Q: What does transition-state theory on optB88-vdW//r2SCAN+rVV10 (no better than guessing on published processes) give for the initial uptake of tricarbonyl(trimethylenemethane)ruthenium after the inhibitor butylphosphonic acid (100 Pa; a full layer wherever it stays) on dimerized Si(100) (2×1) with one Si-H bond on every dimer atom vs. a-SiO₂ with [OH] = 4.1 nm⁻² (precursor at 10 Pa) (remark: r2SCAN+rVV10 missed its lab check on sticking probabilities; first steps on ideal surfaces, not a film's selectivity; one patch of a glass that a learned potential made; the reference surface relaxed to a lower form; the slab has a lower form; this approach missed its lab check on selectivity; uptake on H-terminated Si is rough; uptake on SiO2 may be too high)?
A: The log10 uptake rate ratio (H-terminated Si/SiO₂) at 150 °C is -42.6, the log10 uptake rate ratio (H-terminated Si/SiO₂) at 250 °C is -34.0 and the log10 uptake rate ratio (H-terminated Si/SiO₂) at 350 °C is -28.1.